Calculated properties

Pd4Pt7Sb in C2/m
functional: r2SCAN meta-GGA
electrons per atom (filled shells, Pd 4d): 9.3
band centre from the Fermi level (filled shells, Pd 4d): -2.81 eV
electrons per atom (filled shells, Pt 5d): 9.0
band centre from the Fermi level (filled shells, Pt 5d): -3.23 eV
electrons per atom (filled shells, Sb 5s): 1.5
band centre from the Fermi level (filled shells, Sb 5s): -10.73 eV

ZrRhPdAl in I-4m2
functional: r2SCAN meta-GGA
reflectance (450 nm): 47 %
reflectance (550 nm): 53 %
reflectance (633 nm): 51 %
reflectance (650 nm): 51 %

Hf6CrBi2 in P-62m
functional: r2SCAN meta-GGA
electrons per atom (filled shells, Hf 5d): 3.1
band centre from the Fermi level (filled shells, Hf 5d): -1.87 eV
electrons per atom (filled shells, Cr 3d): 5.1
band centre from the Fermi level (filled shells, Cr 3d): -2.01 eV
electrons per atom (filled shells, Bi 6s): 1.5
band centre from the Fermi level (filled shells, Bi 6s): -12.10 eV

HgIn4Te3 in P2/c
functional: r²SCAN+rVV10
mean Bader charge (Hg): -0.39 e
mean Bader charge (In): 0.62 e
mean Bader charge (Te): -0.70 e

B2 MnNi in Pm-3m
functional: r2SCAN meta-GGA
plasma frequency: 6.34 eV
rms Fermi velocity: 6.19 ×10⁵ m/s
resistivity times mean free path: 9.98 ×10⁻¹⁶ Ω m²
spin polarisation of current: 80 %

Ge2SiAs3 in C2/m
functional: r²SCAN+rVV10
electrons per atom (filled shells, Ge 4s): 1.3
band centre from the valence band top (filled shells, Ge 4s): -9.33 eV
electrons per atom (filled shells, Ge 4p): 2.5
electrons per atom (filled shells, Si 3p): 2.6
electrons per atom (filled shells, As 4s): 1.7
band centre from the valence band top (filled shells, As 4s): -10.72 eV

IrV2S6 in P-1
functional: r²SCAN+rVV10
electrons per atom (filled shells, Ir 5d): 7.4
band centre from the valence band top (filled shells, Ir 5d): -3.67 eV
electrons per atom (filled shells, V 3d): 3.7
band centre from the valence band top (filled shells, V 3d): -2.68 eV
electrons per atom (filled shells, S 3p): 4.4
band centre from the valence band top (filled shells, S 3p): -3.33 eV

Hf2TiZn in P4/mmm
functional: r2SCAN meta-GGA
bulk modulus: 112 GPa

RhIrCl6 in C2
functional: r²SCAN+SOC
valence spin splitting: 120 meV
conduction spin splitting: 14 meV
conduction spin splitting coefficient α: 0.08 eV Å

Li2SnSiS4 in Cm
functional: r2SCAN meta-GGA
field gradient Vzz (Li): 0.151 ×10²¹ V/m²
field gradient's asymmetry (Li): 0.20
quadrupole coupling size (Li): 0.146 MHz
highest NQR line (Li): 0.074 MHz
field gradient Vzz (Sn): -12.1 ×10²¹ V/m²
field gradient's asymmetry (Sn): 0.11

Zr2Sn3 in C2/m
functional: r2SCAN meta-GGA
mean Bader basin volume (Zr): 17.4 Å³
mean Bader basin volume (Sn): 26.9 Å³

Sc6CoZn5 in Cmmm
functional: r2SCAN meta-GGA
resistivity times mean free path along worst axis: 28.2 ×10⁻¹⁶ Ω m²

PuSnCl5 in P2_1/m
functional: r²SCAN+rVV10
electron mass within layers: 8.8 m_e
electron density of states mass: 9.2 m_e
effective density of conduction states at 300 K: 7e+20 per cm³
distance to the next conduction band of its spin: 0.00 eV
distance to the conduction bottom of the other spin: 1.24 eV
hole mass: 40 m_e

YMgGa4 in Immm
functional: r2SCAN meta-GGA
remark: metallic, and in good metals electrons carry most of the heat
bulk over shear modulus: 1.40
longitudinal sound speed: 4.93 km/s
transverse sound speed: 2.98 km/s
mean sound speed: 3.29 km/s
Debye temperature: 367 K
minimum lattice thermal conductivity: 0.85 W/(m K)

LaGeSb in Cmcm
functional: r²SCAN+rVV10
states at Fermi level with spin-orbit coupling: 0.29 per eV per atom

Y5Ir2Au in I4/mcm
functional: r2SCAN meta-GGA
states at the Fermi level per eV per atom of its element (Y 4d): 0.69
states at the Fermi level per eV per atom of its element (Ir 5d): 0.18
states at the Fermi level per eV per atom of its element (Au 5d): 0.060